Crystal & Symmetry & System & experiment & Theory & Remark & Result \\
\hline
Ba₃Rh₇B₂ & C2/m, #12 & neutral vacancy on the B sublattice, 36-atom cell, from the pure elements & - & r2SCAN+D3(BJ)+SOC & doubtful: it includes the strain energy of another functional's geometry & formation energy 2.70 eV \\
Sr₃PtSn₃ & P1̄, #2 & Na-on-Sr substitution (15-fold site), 1 in 12 & - & DFT-HSE06 & - & substitution energy 1.39 eV \\
FeCo₃Ge & Cmcm, #63 & (110) surface plane, 7.6 Å film & - & SevenNet-l3i5 (machine-learned potential) & - & surface energy per unit area 2.03 J/m^2 \\
Zr₃S & I4̄, #82 & (100) surface plane, 10.7 Å film & - & r2SCAN+SOC & - & WF 3.30 eV \\
Sn₃TiTe₈ & R3̄m, #166 & - & - & rev-vdW-DF2 & - & V/N 31.1 A^3/atom \\
V2SiN2S2 & P-6m2 & (11-20) surface, 4.5 Å film & - & DFT-r2SCAN & - & WF 5.92 eV \\
NaCu2H2Se2O10 & C2/m & neutral O vacancy (site 1 of 4), 34-atom cell & - & DFT-r2SCAN & - & maximum spin magnetic moment on a single atom 0.343 μB \\
B2 MnPd & - & - & MnPd (P4/mmm): ordered moment = 4.4 μB (for Mn, neutron diffraction) & DFT-HSE06 & not the ground state & electronic density of states near the Fermi level (within about 0.4 eV) 0.371 states/eV per atom; electron spin polarization in an energy window around E_F -27.75 %; maximum spin magnetic moment on a single atom 4.496 μB \\
Bi3TaO7 & C2221 & Ti substituting for Ta, 1 in 4 & - & r2SCAN+D3(BJ) & - & computed largest gap near E_F 2.554 eV; computed HOMO-LUMO energy gap ΔE_HL 0.000 eV \\
Pa₃P₄ & I4̄3d, #220 & Cl-on-P substitution, 1 in 16 & - & DFT-HSE06 & - & substitution energy 0.66 eV \\
Mg₂Ir₃Sb & P3̄m1, #164 & (101̄0) surface plane, 3.8 Å film & - & DFT-HSE06 & - & computed energy band gap 0.00 eV \\
K₃H₂F & Immm, #71 & (100) surface plane, 3.9 Å film & - & DFT-HSE06 & - & electron affinity (EA) 0.56 eV \\
BaMnF₄ & Cmc2₁, #36 & (010) surface plane, 22.6 Å film & - & HSEsol & not the ground state; doubtful: it includes the strain energy of another functional's geometry & surface energy per unit area 0.33 J/m^2 \\
SnGe₂Si₅ & I4̄2m, #121 & neutral vacancy on the Ge sublattice, 32-atom cell, from the pure elements & - & DFT (LDA) & doubtful: it includes the strain energy of another functional's geometry & formation energy 3.45 eV \\
NaBi₃O₄Br₂ & Amm2, #38 & (110) surface plane, 5.9 Å film & - & N12 & - & valence band maximum below the vacuum level 4.77 eV \\
IrNiCu₂Al₄ & Cmm2, #35 & Ag-on-Ir substitution, 1 in 4 & - & DFT-r2SCAN & - & substitution energy 2.92 eV \\
PtAgBi₂ & P3̄m1, #164 & (101̄0) surface plane, 11.5 Å film & - & HSE12 & doubtful: it includes the strain energy of another functional's geometry & surface energy per unit area 0.62 J/m^2 \\
Ti₃Cu & Pm3̄m, #221 & W-on-Ti substitution, 1 in 24 & - & AM05 & doubtful: it includes the strain energy of another functional's geometry & substitution energy 0.13 eV \\
Mg4Cd6Se3STe6 & C2 & - & - & DFT-HSE06 & - & formation energy -0.82 eV atom⁻¹ \\
Au₂Ag₈In & C2/m, #12 & (110) surface plane, 7.9 Å film & - & DFT-HSE06 & - & WF 4.10 eV \\
BaV2F6 & P-31m & (11-20) surface, 8.3 Å film & - & CHGNet 0.3.0 (machine-learned potential) & not the ground state & surface energy per unit area 0.46 J/m^2 \\
USb2 & P4/nmm & - & a = 4.272, c = 8.741 Å (Cu2Sb type) & DFT-PBEsol & - & lattice parameter a 4.254 Å; cell length c 8.510 Å \\
CaFeCoC₂ & I4̄m2, #119 & (100) surface plane, 5.1 Å film & - & DFT-HSE06 & doubtful & WF 4.05 eV \\
HfBiTe & R-3m & - & - & rev-vdW-DF2 & - & electronic density of states near the Fermi level (within about 0.2 eV) 0.457 states/eV per atom \\